{"compound": "AlGa3GeAs2Se", "space_group": "Cm", "method": "DFT (LDA)", "remark": "doubtful: it includes the strain energy of another functional's geometry", "excess enthalpy over a mechanical mixture of I-42m Ga4GeAs2Se and I-42m Al4GeAs2Se [meV per atom]": 1.421}